Calculated properties

r²SCAN run on amorphous InGaZnO4 of low density (5.53 g/cm³), Zn atom (neighbours O at 1.98, 2.05, 2.08 and 2.09 Å; H at 1.75 Å; nearest metal Ga at 3.03 Å; 1.75 Å from the defect) at interstitial H (charge -1; as H on metal; nearest metals Zn at 1.8 Å, In at 1.9 Å, Ga at 2.6 Å, Zn at 2.7 Å and Ga at 3.4 Å) (remark: not checked against measurements; a learned potential made the glass; usually not the lowest form at this charge; without the cell's charged background, about 0.2 eV higher per unit of positive charge; with the core hole its sign may differ) finished: Zn 1s XPS binding energy shift (initial-state approximation) referenced to the mean of all Zn sites in the defect-free film = 0.28 eV, Zn 1s BE shift (initial state only, same atom, defective minus pristine) = -0.01 eV